First-principles data

Compound & Space group & Functional & Remark & Result \\
\hline
PrAu2In & Fm-3m & GGA-PBEsol & 4f moments left out & net magnetic moment μ 0.00 μB/atom \\
RbGe$_3$NbO$_9$ & P$\bar{6}$c2 & HSE06 & - & net magnetic moment μ 0.00 μB/atom \\
CuCd$_2$AlSeS$_3$ & Cm & DD-r²SCANH with spin-orbit coupling & - & difference between the lowest direct and fundamental band gaps (E$_{dir}$ − E$_g$) in DD-r2SCANH 0.00 eV \\
Tl$_4$SiS$_4$ & Cc & r²SCAN & - & B$_0$ 17 GPa \\